Computed values

| Compound | Space group | Case | Method | Remark | Result |
|---|---|---|---|---|---|
| orthorhombic Ni2BaSi(100) slab | Pmmn | 10.0 Å film | HSE06 | - | vacuum work function 2.57 eV |
| monoclinic Ni4Pt5(001) slab | C2/m | 7.6 Å film | r²SCAN+rVV10 | - | density of electronic states g(E) within roughly 0.2 eV on either side of the Fermi level 0.997 states/eV per atom; spin polarisation in the vicinity of the Fermi level -43.22 %; largest local spin magnetic moment μ_spin 1.060 μ_B |
| trigonal CrCdTlCl6(11-20) slab | P312 | 13.0 Å film | r²SCAN | - | electron affinity (EA) 5.47 eV |
| KLi3Ta4O12 | Im-3 | - | HSE06 | - | calculated largest Eg near the Fermi energy 4.460 eV; calculated energy separation between the highest filled and lowest empty states 4.460 eV |
| monoclinic Ti2NbTe5Se | Cm | - | r²SCAN+rVV10 | - | density of electronic states g(E) within roughly 0.4 eV on either side of the Fermi level 0.523 states/eV per atom; E_mix (ref. NbTi2Te6 and NbTi2Se6, both C2/m) 0.546 meV per atom |
| monoclinic ordered Ba1.5Sr1.5Sn0.5Ge1.5Pb | C2 | - | PBEsol | - | density of electronic states g(E) within roughly 0.4 eV on either side of the Fermi level 0.449 states/eV per atom; E_mix (ref. BaSrSnGe and BaSrPbGe, both Amm2) 0.200 meV per atom |
| tetragonal SnCoRh2(100) slab | I4/mmm | 8.0 Å film | LDA | - | calculated energy gap 0.00 eV |
| hexagonal MoN | P63/mmc | Zn_Mo defect (site 1 of 2), 1 in 16 | HSE06 | - | density of electronic states g(E) within roughly 0.4 eV on either side of the Fermi level 0.280 states/eV per atom |
| monoclinic AlGa3N3As | Cm | neutral N_As defect, 32-atom cell, from the pure elements | r²SCAN | - | formation energy -2.24 eV |
| tetragonal Ta2Ti(110) slab | I4/mmm | 9.3 Å film | vdW-DF-C09 | - | density of electronic states g(E) within roughly 0.2 eV on either side of the Fermi level 1.472 states/eV per atom |
| Sc4Zn | I4/mmm | (101) surface, 9.6 Å film | PET-OMat-S (machine-learned potential) | - | surface energy per unit area 1.23 J/m² |
| orthorhombic GaAgTeSe | I212121 | - | N12 | - | formation enthalpy -0.29 eV atom⁻¹ |
| rhombohedral SnMnTl2Cl6 | R-3 | Ga_Mn defect, 1 in 4 | r²SCAN | not the ground state; doubtful: the moment doesn't fit the electron count, so bands are partly filled on this k-mesh | net spin magnetisation per cell 15 μ_B; largest local spin magnetic moment μ_spin 4.539 μ_B |
| rhombohedral Ag6Au8Pt | R-3 | - | PBEsol | without LO-TO splitting | maximum zone-center phonon frequency (no LO-TO splitting) 178 cm-1 |
| C49 HfSi2 | Cmcm | Ga_Si defect (next to 6 Hf and 2 Si), 12.5% Ga | PBEsol+SOC | - | density of electronic states g(E) within roughly 0.4 eV on either side of the Fermi level 0.182 states/eV per atom |
| hexagonal In3CuIr2Mg3 | P-62m | Cd_Mg defect, 1 in 9 | PET-OMat-S (machine-learned potential) | - | substitutional energy 0.75 eV |